Relaxed structures from a DFT study of interstitial O near the interface of SiO2 on Si0.75Ge0.25(001) strained to Si

They can include metastable forms and reference structures, such as a clean host or a free molecule. Learned potentials proposed many of the starting structures, and made any amorphous part.

A periodic cell (Ge20H6O70Si113, charge -2), relaxed in HSE06:
209
Lattice="10.8886 0 0 0 10.8886 0 0.5327 0.1803 30.2467" pbc="T T T"
O 2.83 8.204 0.17
O 8.332 2.724 0.279
Si 1.673 7.111 0.618
Si 3.947 9.328 0.649
Si 1.291 1.298 0.72
Si 4.423 4.134 0.652
Si 7.257 1.578 0.789
Si 7.478 7.393 0.788
Si 9.167 9.121 0.766
Si 9.443 3.792 0.873
Si 2.835 5.43 1.861
Si 2.826 0.044 1.979
Si 8.332 5.538 1.999
Si 0.113 8.214 1.984
Si 5.599 8.216 1.954
Si 5.69 2.781 2.069
Si 8.306 10.861 2.109
Si 0.062 2.619 2.192
Si 4.222 1.409 3.33
Si 1.523 4.08 3.326
Si 4.225 6.788 3.269
Si 7.01 4.159 3.414
Si 9.72 6.818 3.391
Si 1.486 9.562 3.359
Si 6.871 9.559 3.418
Si 9.63 1.286 3.53
Si 2.894 2.768 4.716
Si 2.892 8.182 4.656
Si 8.317 8.198 4.718
Ge 5.525 0.033 4.793
Si 8.328 2.764 4.783
Ge 0.167 5.422 4.769
Ge 5.549 5.459 4.758
Ge 0.142 10.833 4.854
Ge 1.565 6.847 6.137
Si 4.175 9.505 6.142
Ge 1.541 1.41 6.162
Ge 6.952 1.416 6.182
Si 4.207 4.083 6.163
Si 9.682 4.065 6.175
Ge 6.967 6.849 6.155
Si 9.631 9.482 6.199
Si 8.33 5.43 7.52
Si 2.896 5.456 7.545
Si 0.138 8.16 7.536
Si 5.563 8.203 7.533
Si 2.866 10.874 7.531
Si 8.318 10.891 7.55
Si 0.144 2.747 7.561
Si 5.568 2.764 7.551
Si 4.205 1.382 8.862
Si 9.669 1.377 8.911
Si 1.524 4.102 8.893
Si 6.977 4.085 8.896
Si 4.236 6.83 8.916
Si 9.675 6.791 8.877
Si 1.504 9.516 8.89
Si 6.943 9.538 8.895
Si 2.89 2.751 10.232
Si 8.319 8.153 10.211
Si 8.331 2.749 10.283
Ge 5.617 5.443 10.297
Ge 11.032 5.441 10.297
Si 2.876 8.196 10.274
Ge 5.551 10.915 10.263
Ge 11.024 10.87 10.294
Si 9.621 9.464 11.623
Ge 1.57 1.39 11.666
Ge 6.927 1.415 11.694
Si 4.222 4.066 11.652
Si 9.682 4.066 11.697
Ge 1.531 6.841 11.723
Ge 7.022 6.83 11.723
Si 4.205 9.552 11.669
Si 11.049 2.713 13.033
Si 2.95 5.43 13.048
Si 5.563 8.209 13.012
Si 8.241 10.785 12.961
Si 5.546 2.787 13.108
Si 8.399 5.43 13.121
Si 10.994 8.225 13.063
Si 2.902 10.899 13.091
Si 9.628 1.239 14.207
Si 1.594 4.038 14.361
Si 4.196 6.939 14.385
Si 1.521 9.533 14.397
Si 6.907 9.496 14.431
Si 4.273 1.351 14.5
Si 6.953 4.132 14.457
Si 9.742 6.827 14.498
Si 8.291 2.553 15.574
Si 2.567 7.945 15.746
Si 10.984 10.902 15.675
Si 3.074 2.883 15.818
Ge 0.3 5.424 15.772
Ge 5.74 5.76 15.791
Si 8.315 8.184 15.799
Ge 5.574 10.819 15.949
O 0.842 1.192 16.454
Si 9.918 3.658 16.727
Si 4.245 4.491 16.991
Si 3.84 9.449 16.977
Si 7.361 1.063 17.145
Si 9.533 9.695 17.054
O 2.488 2.534 17.319
Ge 6.915 7.161 17.477
Si 0.833 2.478 17.629
O 8.446 10.808 17.639
O 3.109 5.436 17.703
H 2.983 10.445 17.689
H 9.24 4.303 17.859
Si 1.481 5.423 17.867
O 5.147 3.794 18.156
O 10.185 8.816 18.299
O 6.955 1.92 18.486
O 1.013 4.042 18.553
Si 5.258 8.538 18.561
O 1.09 6.778 18.694
O 0.341 1.511 18.874
Si 6.359 3.303 19.068
Si 10.653 7.539 19.189
O 7.51 4.429 19.263
O 9.501 6.402 19.259
Si 7.936 5.997 19.382
O 5.82 9.847 19.426
O 4.75 7.503 19.761
Si 10.85 1.313 20.392
O 5.739 3.047 20.533
O 9.244 1.185 20.703
O 11.006 8.128 20.662
Si 5.554 10.394 20.92
O 0.605 10.786 20.903
O 4.55 0.762 21.039
O 7.657 6.362 20.969
O 0.508 2.556 21.243
O 3.16 2.953 21.252
Si 4.526 7.658 21.349
Si 4.625 2.328 21.428
O 6.957 10.878 21.545
Si 10.862 9.456 21.553
O 3.002 7.239 21.702
Si 8.516 0.239 21.793
O 1.518 4.948 21.753
O 4.865 9.189 21.77
O 9.276 9.7 21.815
Si 1.727 3.33 21.913
O 5.471 6.702 22.246
Si 6.969 6.133 22.401
Si 2.29 6.092 22.578
O 6.939 4.57 22.855
O 5.154 2.55 22.955
O 0.706 9.22 22.977
O 8.676 0.918 23.252
O 3.442 5.292 23.389
O 1.646 2.841 23.453
O 7.688 6.958 23.609
O 1.331 6.768 23.684
Si 6.157 3.501 23.788
H 2.127 3.316 24.132
Si 0.629 8.136 24.156
O 9.996 7.794 24.505
O 7.166 2.56 24.629
Si 8.068 1.223 24.696
O 5.313 4.344 24.891
Si 3.924 5.148 24.901
Si 8.565 7.243 24.929
O 7.179 10.832 25.19
O 1.334 8.72 25.475
O 2.753 4.269 25.607
O 4.092 6.596 25.577
O 9.313 1.502 25.698
O 8.738 5.85 25.758
O 7.923 8.38 25.904
O 5.421 8.876 26.006
H 2.849 10.639 26.117
Si 6.876 9.584 26.177
O 0.757 2.721 26.427
Si 2.129 9.478 26.65
Si 4.532 7.69 26.677
Si 10.138 2.263 26.849
Si 2.033 3.596 26.879
O 9.344 3.637 27.212
Si 8.97 5.219 27.225
O 3.206 8.409 27.268
O 3.124 2.647 27.595
O 5.3 4.181 27.668
O 6.932 10.208 27.679
O 5.377 6.866 27.8
O 1.079 9.992 27.772
O 1.625 4.795 27.868
O 10.185 6.043 27.941
O 5.376 1.476 27.996
O 10.303 1.19 28.061
O 7.599 5.406 28.052
Si 4.577 2.852 28.266
Si 6.021 5.479 28.345
Si 6.159 0.261 28.744
Si 0.573 5.556 28.819
Si 11.009 10.803 28.788
O 9.93 9.775 29.431
O 1.378 6.756 29.537
H 7.742 7.329 29.599
O 5.109 10.224 29.558
O 7.222 0.966 29.724
O 4.428 3.157 29.848
O 10.901 4.493 29.882
O 5.785 5.385 29.949
H 2.391 2.434 30.016
O 0.958 0.419 30.065

A periodic cell (Ge20H6O70Si113, charge -2), relaxed in HSE06:
209
Lattice="10.8886 0 0 0 10.8886 0 0.5327 0.1803 30.2467" pbc="T T T"
O 2.825 8.197 0.166
O 8.33 2.717 0.269
Si 4.405 4.134 0.645
Si 1.665 7.104 0.61
Si 3.944 9.32 0.645
Si 1.285 1.29 0.718
Si 7.251 1.574 0.775
Si 7.467 7.389 0.785
Si 9.157 9.118 0.76
Si 9.441 3.787 0.861
Si 2.823 5.428 1.864
Si 2.822 0.039 1.975
Si 8.326 5.532 1.99
Si 0.104 8.207 1.975
Si 5.59 8.21 1.957
Si 5.681 2.779 2.055
Si 8.295 10.858 2.103
Si 0.055 2.615 2.188
Si 4.214 1.41 3.326
Si 1.511 4.077 3.329
Si 4.213 6.785 3.272
Si 7 4.155 3.406
Si 9.708 6.815 3.387
Si 1.476 9.556 3.352
Si 6.861 9.558 3.418
Si 9.618 1.285 3.526
Si 2.884 2.765 4.718
Si 2.88 8.181 4.658
Si 8.305 8.196 4.719
Ge 5.513 0.034 4.794
Si 8.317 2.763 4.782
Ge 0.151 5.421 4.769
Ge 5.54 5.453 4.756
Ge 0.13 10.826 4.848
Ge 1.548 6.846 6.138
Si 4.161 9.507 6.145
Ge 1.528 1.4 6.159
Ge 6.939 1.419 6.184
Si 4.197 4.083 6.167
Si 9.668 4.066 6.181
Ge 6.954 6.846 6.156
Si 9.617 9.482 6.201
Si 8.313 5.432 7.529
Si 2.879 5.457 7.546
Si 5.549 8.203 7.534
Si 11.013 8.161 7.541
Si 2.853 10.874 7.541
Si 0.134 2.738 7.558
Si 5.556 2.765 7.56
Si 8.302 10.893 7.553
Si 4.193 1.384 8.876
Si 9.65 1.383 8.915
Si 1.523 4.082 8.891
Si 6.958 4.091 8.912
Si 4.212 6.838 8.917
Si 9.661 6.795 8.883
Si 1.486 9.517 8.901
Si 6.924 9.541 8.897
Si 8.304 8.166 10.217
Si 2.895 2.755 10.263
Si 8.314 2.752 10.298
Ge 5.58 5.449 10.303
Ge 11.013 5.409 10.276
Si 2.857 8.198 10.291
Ge 5.534 10.914 10.276
Ge 11.009 10.882 10.297
Si 9.6 9.49 11.631
Ge 1.551 1.398 11.68
Ge 6.907 1.419 11.708
Si 4.228 4.067 11.704
Si 9.671 4.067 11.715
Ge 1.521 6.783 11.697
Ge 6.985 6.843 11.709
Si 4.175 9.569 11.693
Si 5.546 8.225 13.018
Si 10.958 8.155 12.99
Si 8.239 10.828 12.993
Si 11.04 2.712 13.064
Si 2.922 5.414 13.095
Si 8.337 5.427 13.099
Si 2.868 10.917 13.126
Si 5.578 2.801 13.165
Si 9.582 1.316 14.273
Si 1.49 9.417 14.313
Si 1.545 4.044 14.444
Si 9.643 6.849 14.447
Si 4.211 6.926 14.395
Si 6.87 9.545 14.429
Si 4.232 1.415 14.534
Si 7.054 4.084 14.54
Si 10.9 10.73 15.522
Ge 11.071 5.479 15.742
Si 8.576 2.764 15.806
Ge 5.765 5.724 15.781
Si 2.627 7.985 15.76
Si 8.257 8.218 15.793
Si 3.064 2.935 15.938
Ge 5.59 10.92 15.939
O 1.038 0.864 16.27
Si 3.881 9.524 16.962
Si 7.385 1.216 17.078
Si 4.228 4.595 17.067
Si 9.439 9.749 17.058
O 2.48 2.408 17.417
Si 10.472 3.825 17.375
Si 0.909 1.942 17.465
Ge 6.896 7.169 17.468
Si 1.519 5.9 17.648
O 8.406 10.91 17.603
O 3.134 5.627 17.717
H 3.016 10.467 17.726
O 5.071 3.934 18.297
O 6.877 2.005 18.437
H 9.421 3.749 18.398
O 0.807 4.611 18.351
O 10.03 8.982 18.394
Si 5.262 8.562 18.539
O 1.126 7.206 18.555
O 0.461 1.107 18.8
Si 6.355 3.384 19.077
O 7.53 4.498 19.202
O 9.546 6.481 19.207
Si 10.626 7.7 19.187
Si 7.98 6.056 19.364
O 5.852 9.856 19.404
O 4.732 7.543 19.744
Si 10.955 1.215 20.345
O 5.843 3.086 20.577
O 9.352 1.151 20.673
O 10.98 8.176 20.702
O 0.645 2.593 20.926
Si 5.613 10.409 20.897
O 4.625 0.79 21.029
O 7.726 6.368 20.97
O 0.708 10.793 21.066
O 3.25 2.987 21.227
Si 4.551 7.688 21.337
Si 4.706 2.351 21.432
O 7.033 10.882 21.491
O 1.583 4.976 21.642
O 3.031 7.286 21.728
Si 10.91 9.46 21.66
Si 8.573 0.275 21.794
Si 1.771 3.355 21.769
O 4.927 9.211 21.762
O 9.339 9.75 21.946
O 5.501 6.701 22.196
Si 6.997 6.141 22.387
Si 2.323 6.088 22.539
O 6.966 4.585 22.869
O 5.196 2.554 22.974
O 0.763 9.167 23.062
O 8.657 1.04 23.216
O 1.54 2.844 23.289
O 3.466 5.274 23.35
O 7.682 6.976 23.609
O 1.337 6.691 23.666
Si 6.179 3.524 23.809
H 1.999 3.279 24.009
Si 0.651 8.043 24.2
O 10.011 7.712 24.51
Si 8.069 1.25 24.687
O 7.171 2.592 24.684
O 5.317 4.369 24.894
Si 3.912 5.146 24.877
Si 8.558 7.227 24.935
O 7.196 10.832 25.145
O 2.736 4.253 25.559
O 4.057 6.596 25.562
O 1.335 8.573 25.55
O 9.322 1.483 25.689
O 8.686 5.835 25.771
O 7.953 8.397 25.894
O 5.444 8.855 25.957
H 2.791 10.585 26.045
Si 6.886 9.59 26.143
O 0.758 2.709 26.391
Si 4.553 7.682 26.65
Si 2.129 9.429 26.659
Si 10.148 2.248 26.837
Si 2.029 3.593 26.846
O 9.353 3.62 27.203
Si 8.962 5.198 27.229
O 3.259 8.422 27.285
O 3.119 2.65 27.57
O 6.917 10.22 27.643
O 5.3 4.169 27.662
O 1.616 4.79 27.835
O 5.412 6.849 27.755
O 1.095 9.969 27.783
O 10.18 6.033 27.927
O 10.326 1.176 28.047
O 5.354 1.466 27.998
O 7.606 5.365 28.085
Si 4.564 2.849 28.26
Si 6.023 5.464 28.339
Si 6.153 0.255 28.732
Si 0.572 5.545 28.802
Si 11.016 10.787 28.786
O 9.925 9.767 29.423
O 1.382 6.742 29.522
H 7.723 7.33 29.597
O 5.12 10.207 29.553
O 7.222 0.962 29.704
O 4.404 3.161 29.839
O 10.901 4.483 29.868
O 5.754 5.392 29.939
H 2.376 2.421 30.004
O 0.951 0.404 30.071

A periodic cell (Ge20H6O70Si113, charge +1, net moment 1 μB), relaxed in HSE06:
209
Lattice="10.8886 0 0 0 10.8886 0 0.5327 0.1803 30.2467" pbc="T T T"
O 2.822 8.2 0.174
O 8.334 2.718 0.274
Si 4.404 4.125 0.632
Si 1.662 7.105 0.589
Si 3.946 9.321 0.628
Si 1.286 1.275 0.7
Si 9.153 9.11 0.738
Si 7.256 1.571 0.758
Si 9.451 3.788 0.841
Si 7.462 7.382 0.765
Si 2.822 5.428 1.853
Si 5.591 8.208 1.946
Si 2.83 0.043 1.969
Si 8.325 5.533 1.977
Si 0.1 8.212 1.967
Si 5.684 2.777 2.051
Si 8.301 10.854 2.093
Si 0.067 2.615 2.174
Si 4.215 1.415 3.312
Si 1.51 4.083 3.31
Si 4.208 6.789 3.251
Si 1.475 9.563 3.332
Si 6.999 4.16 3.386
Si 9.704 6.821 3.369
Si 6.86 9.561 3.398
Si 9.619 1.292 3.501
Si 2.882 2.773 4.709
Ge 5.538 5.464 4.743
Si 2.877 8.186 4.652
Si 8.303 8.202 4.71
Ge 5.513 0.039 4.779
Si 8.315 2.771 4.772
Ge 0.148 5.426 4.752
Ge 0.129 10.834 4.837
Ge 1.518 1.415 6.14
Si 4.194 4.096 6.145
Ge 1.539 6.849 6.118
Ge 6.947 6.856 6.137
Si 4.159 9.519 6.123
Ge 6.934 1.426 6.159
Si 9.665 4.079 6.158
Si 9.613 9.495 6.182
Si 5.554 2.777 7.544
Si 8.311 5.444 7.515
Si 2.873 5.466 7.539
Si 5.543 8.217 7.523
Si 11.011 8.171 7.528
Si 2.848 10.887 7.524
Si 8.296 10.908 7.542
Si 11.013 2.756 7.551
Si 4.182 1.403 8.847
Si 9.637 1.403 8.896
Si 1.51 4.1 8.883
Si 6.957 4.102 8.885
Si 9.655 6.809 8.865
Si 4.203 6.856 8.897
Si 1.485 9.53 8.876
Si 6.917 9.557 8.878
Si 8.298 8.182 10.2
Si 2.879 2.762 10.25
Si 8.301 2.769 10.294
Ge 11.011 5.443 10.283
Ge 5.578 5.465 10.274
Si 2.851 8.219 10.284
Ge 5.517 10.932 10.258
Ge 11.002 10.897 10.271
Si 9.596 9.513 11.599
Ge 1.541 1.395 11.661
Ge 6.871 1.444 11.686
Si 4.208 4.098 11.656
Si 9.66 4.091 11.697
Ge 1.511 6.834 11.703
Ge 6.976 6.861 11.676
Si 4.165 9.591 11.679
Si 8.196 10.82 12.943
Si 11.043 2.732 13.037
Si 10.946 8.215 13.007
Si 5.554 8.253 12.994
Si 5.509 2.819 13.133
Si 2.919 5.439 13.07
Si 8.336 5.471 13.078
Si 2.869 10.94 13.133
Si 9.59 1.275 14.175
Si 1.584 4.036 14.403
Si 6.949 4.165 14.447
Si 4.269 6.901 14.365
Si 9.646 6.887 14.434
Si 1.433 9.522 14.365
Si 6.886 9.534 14.425
Si 4.193 1.446 14.556
Si 8.346 2.649 15.578
Si 10.852 10.837 15.615
Ge 11.139 5.514 15.669
Si 2.824 8.191 15.693
Ge 5.768 5.753 15.842
Si 8.262 8.229 15.824
Ge 5.598 10.94 15.889
Si 3.025 2.955 15.99
O 0.767 1.192 16.306
Si 9.75 4.028 16.798
Si 7.313 1.21 17.121
Si 4.204 4.617 17.097
Si 1.81 6.612 17.097
Si 3.985 9.633 17.082
Si 9.406 9.776 17.113
O 2.39 2.536 17.493
H 8.79 4.899 17.482
Ge 6.944 7.16 17.537
O 2.999 5.613 17.615
O 8.379 10.958 17.63
Si 0.879 1.992 17.695
H 3.028 10.566 17.743
O 10.691 3.186 17.843
O 6.813 2.089 18.391
O 5.048 4.067 18.373
O 1.077 7.244 18.395
O 9.967 8.976 18.427
Si 5.324 8.562 18.631
O 0.573 0.986 18.905
Si 6.317 3.433 19.143
Si 10.638 7.701 19.188
O 7.554 4.471 19.309
O 9.612 6.441 19.255
Si 8.041 6.024 19.453
O 5.926 9.838 19.478
O 4.697 7.541 19.755
Si 11.004 1.151 20.451
O 5.804 3.05 20.601
O 9.396 1.063 20.707
O 11.098 8.174 20.659
O 0.66 2.577 20.937
O 7.784 6.382 21.026
Si 5.662 10.364 20.994
O 4.668 0.736 21.086
O 0.776 10.762 21.192
O 3.242 2.899 21.288
Si 4.546 7.639 21.373
Si 4.708 2.296 21.503
O 7.084 10.82 21.575
O 1.611 4.931 21.656
Si 10.98 9.394 21.713
Si 1.776 3.313 21.834
O 3.03 7.239 21.758
O 4.958 9.148 21.806
Si 8.635 0.191 21.856
O 9.396 9.656 21.95
O 5.509 6.615 22.152
Si 7.01 6.106 22.427
Si 2.35 6.028 22.584
O 7.002 4.541 22.864
O 5.231 2.514 23.018
O 0.817 9.051 23.099
O 8.757 0.959 23.263
O 1.503 2.81 23.339
O 3.511 5.21 23.356
O 1.371 6.598 23.727
O 7.626 6.959 23.657
Si 6.23 3.49 23.837
H 1.966 3.218 24.074
Si 0.653 7.942 24.25
O 9.999 7.614 24.468
Si 8.122 1.204 24.717
O 7.242 2.557 24.675
O 5.371 4.344 24.912
Si 3.955 5.104 24.893
Si 8.549 7.187 24.961
O 7.221 10.802 25.151
O 2.778 4.211 25.569
O 4.087 6.566 25.553
O 1.276 8.476 25.624
O 9.354 1.433 25.738
O 8.66 5.792 25.788
O 7.993 8.377 25.92
O 5.473 8.825 25.948
H 2.746 10.514 25.974
Si 6.911 9.561 26.15
O 0.772 2.706 26.396
Si 4.575 7.659 26.641
Si 2.123 9.378 26.66
Si 10.174 2.232 26.863
Si 2.046 3.578 26.855
O 9.364 3.593 27.231
Si 8.961 5.166 27.245
O 3.281 8.399 27.275
O 3.116 2.627 27.599
O 5.296 4.158 27.675
O 6.929 10.199 27.651
O 1.635 4.789 27.832
O 5.431 6.835 27.756
O 1.137 9.953 27.813
O 10.18 6.018 27.924
O 5.369 1.459 27.996
O 10.376 1.18 28.089
O 7.616 5.333 28.121
Si 4.568 2.832 28.264
Si 6.03 5.45 28.341
Si 6.163 0.244 28.719
Si 0.581 5.543 28.783
Si 11.04 10.766 28.795
O 9.927 9.748 29.412
O 1.379 6.747 29.514
H 7.711 7.321 29.581
O 5.124 10.207 29.552
O 7.227 0.948 29.708
O 4.408 3.136 29.852
O 10.921 4.488 29.87
O 5.749 5.39 29.947
H 2.359 2.389 29.961
O 0.944 0.348 30.123
